Calculated properties

Crystal  Space group  Case  Method  Remark  Result  experiment
C14 Laves phase ScTc2  P63/mmc, No. 194  point defect V_Sc⁰, 36-atom host supercell, Sc-rich regime  r2SCAN+SOC  doubtful: it includes the strain energy of another functional's geometry  defect formation energy 4.43 eV  -
D03 Mg3Pr(110) slab  -  5.2 Å thick film  mBEEF  doubtful: it includes the strain energy of another functional's geometry  surface energy 0.75 J/m²  -
TiV3  Cmcm, No. 63  -  HSEsol  -  density of states within about 0.2 eV of the Fermi level 1.082 states/eV per atom  -
LaZrTe3  C2/m  -  r²SCAN  -  energy of formation -1.41 eV per atom  -
Au2ZnGa2(0001) slab  P-3m1, No. 164  10.5 Å thick film  GGA-PBEsol  -  surface energy 0.67 J/m²  -
La5As4S(110) slab  I4/mmm, No. 139  6.1 Å thick film  r2SCAN+D4  -  surface energy 0.73 J/m²  -
zirconium germanate  I41/amd, No. 141  -  r²SCAN  -  bulk modulus 212 GPa  ZrGeO4 (I41/a): bulk modulus = 238 GPa
MnS2  Pm  neutral S vacancy (site 4 of 4), 24-atom cell  rVV10  -  density of states within about 0.4 eV of the Fermi level 0.291 states/eV per atom; spin polarisation near the Fermi level -2.82 %; net spin moment of the cell 1.892 μB; largest spin moment on one atom 2.766 μB  -
Mo2CSi  P-6m2  neutral Si vacancy, 36-atom cell  LDA  -  density of states within about 0.4 eV of the Fermi level 0.558 states/eV per atom  -
Mn5Co  Cmmm, No. 65  -  LDA+SOC  -  density of states within about 0.2 eV of the Fermi level 1.596 states/eV per atom; largest spin moment on one atom 0.004 μB  -
AuCu3-type TmPt3(111) slab  -  4.7 Å thick film  LDA (VWN)  -  spin polarisation near the Fermi level -73.43 %; largest spin moment on one atom 1.470 μB  -
Y3Au2Ga(110) slab  P4/mmm, No. 123  10.0 Å thick film  HISS  doubtful: it includes the strain energy of another functional's geometry  surface energy 1.10 J/m²  -
ordered Zr0.5Ti0.5Si2  Pmma, No. 51  -  PET-OMat-S (machine-learned potential)  -  energy of formation -0.59 eV per atom  -
Ru2NiAl3(110) slab  P4/mmm, No. 123  4.2 Å thick film  HSE  -  calculated band gap 0.00 eV  -
Mg2Zn4Se4TeS  Cm  -  WC  -  calculated band gap 1.38 eV  -
Au3Sn2Sb  -  (110) film, approximately 13 Å thick, indexed in the ordered unit cell, with Ge on the outermost Sn sites  MS-B86bl  doubtful  density of states within about 0.2 eV of the Fermi level 0.402 states/eV per atom  -
Cd10SSe5Te4  P1  -  r²SCAN  -  lattice constant a 4.441 Å; lattice constant b 7.689 Å; lattice constant c 18.30 Å  -
Pt4Cu3(100) slab  I4/mmm, No. 139  6.8 Å thick film  GGA-PBEsol  -  calculated band gap 0.00 eV  -
MgCu3Ga2  P63/mmc, No. 194  point defect Cd_Mg, 1 of 6 replaced  r²SCAN  -  density of states within about 0.4 eV of the Fermi level 0.278 states/eV per atom  -
YNi2Sb2  -  (100) film, film thickness ~9 Å, plane indexed on the ordered lattice  HSE  -  calculated band gap 0.00 eV  -
RhCo4Ga5(110) slab  P4/mmm, No. 123  4.1 Å thick film  r²SCAN  -  calculated band gap 0.00 eV  -
AgCuNiSn  R-3m, No. 166  point defect V_Sn⁰ (next to 2 Cu and 6 Ni), 32 atoms per supercell  HSE  -  density of states within about 0.4 eV of the Fermi level 0.290 states/eV per atom  -
Sc3Rh2Al  P4/mmm  -  SG4  doubtful: it includes the strain energy of another functional's geometry  energy of formation -0.79 eV per atom  -
ordered Sn0.25Ge0.75  Cmcm, No. 63  -  HSE  -  density of states within about 0.4 eV of the Fermi level 0.023 states/eV per atom  -